According to r2SCAN+rVV10, YSb3Se6 (P21/m) has a ρ of 5.73 g/cm3, an energy relative to the most stable decomposition products of 46 meV atom⁻¹ and a cohesive energy of 3.61 eV atom⁻¹.
According to r²SCAN, Ba7Zn8W(CO3)8F16 (P1) has a ρ of 5.04 g/cm3, an energy relative to the most stable decomposition products of 118 meV atom⁻¹ and a cohesive energy of 5.17 eV atom⁻¹.